Calculated properties

Compound, Space group, Functional, Remark, Energy of mixing from Ni3Co and Cu3Co in the Pm-3m structure [meV/atom]
CuNi2Co intermetallic, P4/mmm, EAM (force field), doubtful: the cell and its end members may not have kept one structure, 12.14
Cu2NiCo intermetallic, P4/mmm, DFT-r2SCAN, doubtful: the cell and its end members may not have kept one structure, 48.23